DFT results

PtIrP (F-43m) / r2SCAN / ω_log (r2SCAN): 7.0 meV / clean-limit London penetration depth (r2SCAN): 61 nm / intrinsic coherence length ξ0 from r²SCAN: 29 nm / relative spread of the superconducting gap Δk across the Fermi surface in r2SCAN: 84 % / r2SCAN product λ⟨ω²⟩ of EPC constant and mean square phonon frequency: 319 meV²
LuLa7 (Fm-3m) / r2SCAN / formation enthalpy: 0.02 eV atom⁻¹
Bi2CaSb2O9 (Fmm2) / r2SCAN / volume per atom: 13.4 Å³/atom
CaSr6H12Br2 (P-6) / r2SCAN / net spin moment: 0.00 μB per atom
Al2Cd2La (I4/mmm) / PBEsol / phonon-limited electrical resistivity at 300 K in the lowest-resistivity direction: 20.46 micro-ohm cm / ratio of the resistivity along the least conductive direction to that along the most conductive: 2.09 / phonon-limited electrical resistivity at 77 K from the Ziman formula: 5.05 micro-ohm cm / relative temperature coefficient of the electron-phonon resistivity, d(ln ρ)/dT, at 300 K: 0.35 % per K / electron momentum relaxation time at 300 K (Drude model): 10.4 fs / Drude plasma frequency ωp from PBEsol: 4.37 eV
AuNaO2 (Pmna) / HSE06 / computed Eg^dir: 2.97 eV / density: 7.69 g/cm3
Sr2ZnWO6 (Fm-3m) / HSE06 / computed band gap: 4.48 eV
ordered BiIn0.5Al0.5Se3 (P3m1) / r2SCAN with spin-orbit coupling / valley splitting energy at the top of the valence band with the r2SCAN meta-GGA: 0.000 meV